Simulation summary

- orthorhombic B₃Mo₂ (Cmcm, #63): r²SCAN shear modulus G 178 GPa, modulus of elasticity in tension 450 GPa, Poisson's ratio ν 0.26, ρ 7.97 g/cm3, bulk modulus (K) 318 GPa, A^U 0.26
- tetragonal B₂Ir₅Mg₂Ti (P4/mbm, #127): r²SCAN shear modulus G 119 GPa, modulus of elasticity in tension 306 GPa, Poisson's ratio ν 0.29, ρ 13.6 g/cm3, bulk modulus (K) 237 GPa, A^U 0.13